Calculated properties

silicon (Si) [Fd-3m, No. 227], ordered alloy with gallium at a site fraction x = 1/16 on the silicon sublattice, neutral Si15Ga cell of symmetry F-43m, in tension along [111], other stresses relaxed by DFT-PBEsol => σ<sub>true</sub> at 1% tensile strain 1.22 GPa, σ<sub>true</sub> at 2.5% tensile strain 3.18 GPa, σ<sub>true</sub> at 5% tensile strain 6.67 GPa, σ<sub>true</sub> at 7.5% tensile strain 10.2 GPa, σ<sub>true</sub> at 10% tensile strain 13.6 GPa, σ<sub>true</sub> at 12.5% tensile strain 16.3 GPa
hexagonal aluminum nitride (AlN) [P6<sub>3</sub>mc, No. 186], wurtzite structure, in tension along [10-11], other stresses relaxed by RPBE => σ<sub>true</sub> at 1% tensile strain 2.81 GPa, σ<sub>true</sub> at 2.5% tensile strain 7.01 GPa, σ<sub>true</sub> at 5% tensile strain 13.9 GPa, σ<sub>true</sub> at 7.5% tensile strain 20.3 GPa, σ<sub>true</sub> at 10% tensile strain 26.2 GPa, σ<sub>true</sub> at 12.5% tensile strain 31.4 GPa
cubic gallium arsenide (GaAs) [F-43m, No. 216], in tension along [211], other stresses relaxed by DFT-r2SCAN => σ<sub>true</sub> at 15% tensile strain 13.0 GPa, σ<sub>true</sub> at 17.5% tensile strain 13.4 GPa, σ<sub>true</sub> at 20% tensile strain 13.2 GPa, σ<sub>true</sub> at 22.5% tensile strain 11.5 GPa